crystal	case	theory	remark	energy of the final state relative to the neutral dangling bond alone, H2 in the gas and an electron at the conduction edge of In0.5Ga0.5As [eV]
DB_As (back bonds to two Ga and one In) near the interface of Al<sub>2</sub>O<sub>3</sub> with (110)-oriented In<sub>0.5</sub>Ga<sub>0.5</sub>As	1.1 Å into the In0.5Ga0.5As from interface 2, the lower (110) face of In0.5Ga0.5As against Al2O3, total charge -1, reaction: As-H + H in a bond of the channel → bare As + H2	HISS	one path at one site in one model; the bonds that change differ from those named; the products have a lower arrangement; not checked against measurements	0.33